| Compound | Space group | Case | Method | Remark | Result |
|---|---|---|---|---|---|
| Sn2Ni2NbSc | I-42d | (114) facet, without spin polarization | r2SCAN | may be polar | E_surf 2.12 J/m2 |
| Ga2MnTi | P4/mmm | (111) facet | r2SCAN | - | E_surf 1.42 J/m2 |
| ZnScY | P4/nmm | - | r2SCAN | - | elastic shear modulus 38 GPa; elastic modulus 94 GPa |
| InKTe2 | I4/mcm | - | r2SCAN | - | crystal density 4.82 g cm⁻³; E_hull (compound itself excluded from the hull) -74 meV atom⁻¹; cohesion energy 2.84 eV/atom |
| Al16Ir7Hf6 | Fm-3m | (331) facet | r2SCAN | - | E_surf 2.07 J/m2 |
| BeSiSb2 | I-42d | (101) facet | r2SCAN+rVV10 | - | E_surf 0.95 J/m2 |
| α′-Ag3In | Pm-3m | (111) surface | r2SCAN | on (111), nearest to Ag and In | final-state energy for H2 dissociation onto adjacent sites (r2SCAN) 0.85 eV |
| TaRu3 | Pm-3m | - | r2SCAN | - | volume per atom 14.5 Å3/atom |
| Pt13Ni3 | Amm2 | - | r2SCAN | - | volume per atom 14.6 Å3/atom |
| GaGeO3 | P-31m | - | r2SCAN | - | hole polaron level depth (ε_pol − E_VBM) 1.08 eV; hole self-trapping energy 0.25 eV |
| AgY2S | R-3m | (0001) facet | r2SCAN | - | E_surf 1.16 J/m2 |
| AlZn2AgSe4 | I-42m | - | HSE06 | - | enthalpy of formation -0.81 eV/atom |
| MgGd3O | Pm-3m | - | r2SCAN+rVV10 | - | elastic shear modulus 42 GPa; elastic modulus 104 GPa |
| CaAlF5 | P21/c | - | r2SCAN | - | enthalpy of formation -4.02 eV/atom |
| NbS3-I | P-1 | - | r2SCAN+rVV10 | - | enthalpy of formation -0.95 eV/atom |
| Tl2HfO3 | P21/m | - | r2SCAN+rVV10 | - | K_0 38 GPa |
| RhLu7Gd8O24 | P-1 | - | HSE06 | - | computed electronic band gap 3.97 eV |
| InBiS2 | P2_1/m | - | HSE06 | - | crystal density 6.08 g cm⁻³; E_hull (compound itself excluded from the hull) 193 meV atom⁻¹ |
| MgSnB2O6 | R-3 | - | r2SCAN+rVV10 | - | elastic shear modulus 93 GPa; elastic modulus 234 GPa |
| Y2MoO6 | C2/c | - | r2SCAN | - | optical permittivity ε_opt 4.37; frequency of the lowest-lying optic mode at the zone centre 93 1/cm; wavenumber of the highest vibrational mode at the Brillouin zone center with TO–LO splitting 880 1/cm |
| TlNa | P6_3/mmc | (0001) facet | r2SCAN+rVV10 | - | E_surf 0.22 J/m2 |
| PbPd6Li | P6_3/mmc | (0001) facet | r2SCAN | - | E_surf 1.14 J/m2 |
| SnBa3O4 | Pmn2_1 | Li incorporated on the Sn sublattice | the study of a defect (r2SCAN, against HSE06's band edges, with one trapped carrier's self-interaction removed) | - | E_f(defect) at E_F = (E_V + E_C)/2 for the most favorable chemical potentials 0.36 eV |
| PtY3Ge2 | Pnma | (201) facet | r2SCAN | - | E_surf 1.21 J/m2 |